At the optPBE-vdW level, a neutral hydrogen interstitial in AgGa7 (Fm-3m) (32-atom cell) (remark: doubtful) shows a density of states within about 0.4 eV of the Fermi level of 0.401 states/eV per atom.